Calculated properties

Calculations on TiTaNb [P4/nmm] with r2SCAN yield a density of 9.97 g/cc, a formation energy with respect to competing phases of 49 meV atom⁻¹, a cohesive energy per atom of 6.31 eV atom⁻¹ and a density of states at the Fermi level of 1.52 per eV per atom.